DFT results

* LaSe/diamond(110) interface: r2SCAN with HSE06 band edges (remark: this method failed its lab check) E_c − E_F at the interface 3.80 eV, E_F − E_v at the interface 1.50 eV
* MgY on 4H-SiC(0001): r2SCAN with HSE06 band edges (remark: this method failed its lab check) E_c − E_F at the interface 1.08 eV, E_F − E_v at the interface 2.06 eV
* cubic ZrN(100)/tetragonal MgF2(100) stack: r2SCAN+rVV10 with HSE06 band edges (remark: this method failed a lab check: a barrier's change between two metals on one substrate) E_c − E_F at the interface 1.49 eV, E_F − E_v at the interface 8.14 eV
* monolayer MoS2 on Zr(0001): r2SCAN+rVV10 with HSE06 band edges (remark: this method failed a lab check: a barrier's change between two contacts, against spectra) E_c − E_F at the interface 0.817 eV, E_F − E_v at the interface 1.26 eV
* Co/3C-SiC(100) interface: r2SCAN with HSE06 band edges (remark: this method failed its lab check) E_c − E_F at the interface 0.45 eV, E_F − E_v at the interface 1.77 eV; vs experiment: Co on SiC (3C): Schottky barrier for electrons 0.69 eV (n-type, as-deposited contact)
* CsCl-type SmRh(111)/rhombohedral B(10-11) stack: r2SCAN+rVV10 with HSE06 band edges (remark: this method failed a lab check: a barrier's change between two metals on one substrate; 4f levels left out) E_c − E_F at the interface 1.27 eV, E_F − E_v at the interface 0.79 eV
* HfSi on Si(001), with segregated Bi: r2SCAN with HSE06 band edges (remark: this method failed its lab check) E_c − E_F at the interface 0.38 eV, E_F − E_v at the interface 0.74 eV
* Co(0001) on Si3N4(0001) (β-silicon nitride structure): r2SCAN+rVV10 with HSE06 band edges E_c − E_F at the interface 3.93 eV
* Pd2Si/InP(100) interface: r2SCAN with HSE06 band edges (remark: this method failed a lab check: a barrier's change between two contacts on one III–V crystal; this method failed a lab check: a barrier's change between two nitrides or other such compounds on Si or Ge) E_c − E_F at the interface 0.35 eV, E_F − E_v at the interface 0.99 eV
* In_Ga at the Pt(311)/GaN(10-10) interface, incorporated dose: 2.02x10^14 at/cm2: DFT-HSE06 (remark: an idealized interface; the same calculation in r2SCAN failed its lab check on Si and Ge) n-type SBH 2.08 eV, p-type Schottky barrier height 1.11 eV
* fcc Cu(111)/rhombohedral RbNdS2(0001) stack: r2SCAN+rVV10 with HSE06 band edges (remark: this method failed a lab check: a barrier's change between two metals on one substrate; 4f levels left out) E_c − E_F at the interface 2.80 eV, E_F − E_v at the interface 0.28 eV
* AuCu/Ge(110) interface: r2SCAN with HSE06 band edges (remark: this method failed its lab check) E_c − E_F at the interface 0.56 eV, E_F − E_v at the interface 0.09 eV
* cubic ZrMo2(100)/cubic KNiF3(100) stack: r2SCAN+rVV10 with HSE06 band edges (remark: this method failed a lab check: a barrier's change between two metals on one substrate) E_c − E_F at the interface 2.17 eV, E_F − E_v at the interface 4.07 eV
* Ga(010) on LiNbO3(11−20) (lithium niobate structure): r2SCAN+rVV10 with HSE06 band edges E_c − E_F at the interface 0.62 eV
* β′-NbRu(101)/orthorhombic Si2CN4(100) stack: r2SCAN+rVV10 with HSE06 band edges (remark: this method failed a lab check: a barrier's change between two metals on one substrate) E_c − E_F at the interface 2.87 eV, E_F − E_v at the interface 2.90 eV
* hexagonal NbSe2(0001)/tetragonal CuBSe2(110) stack: r2SCAN+rVV10 with HSE06 band edges (remark: this method failed a lab check: a barrier's change between two metals on one substrate) E_c − E_F at the interface 1.96 eV, E_F − E_v at the interface 0.38 eV